a free-standing (111) film of 5 cation layers cut from cubic (Fm-3m) HfO2, with 4 H2O taken up on each face per 44 Å² cell by r2SCAN on r2SCAN+rVV10 geometries (remark: not checked against measurements; the film left that phase as it relaxed, and what it became depends on the search) -> excess energy per surface area (mean of both faces, relative to the crystal and free H2O at 0 K) -0.659 J/m², energy relative to the bulk monoclinic (P21/c) phase and free H2O at 0 K 52.2 meV per cation
free-standing (001) slab of polar orthorhombic (Pca21) Hf0.5Zr0.5O2 with 6 cation layers, each surface takes up 1 NH3 per 26 Å² cell, polar direction c, Hf and Zr ordered in alternate layers, face polarities refer to the film as cut by one-shot HSE06 on r2SCAN+rVV10 orbitals and geometries (remark: not checked against measurements; the film left that phase as it relaxed, and what it became depends on the search) -> excess energy per surface area (mean of both faces, relative to the crystal and free NH3 at 0 K) 0.822 J/m², energy relative to the bulk monoclinic (P21/c) phase and free NH3 at 0 K 292.8 meV per cation
free-standing (111) slab of polar orthorhombic (Pca21) ZrO2 with 10 cation layers, polar axis: c, adsorbates: none by PBEsol on r2SCAN+rVV10 geometries (remark: not checked against measurements; includes the effect of the field from its faces' net charge) -> excess energy per surface area (mean of both faces, relative to the crystal) 1.437 J/m², energy relative to the bulk monoclinic (P21/c) phase 257.5 meV per cation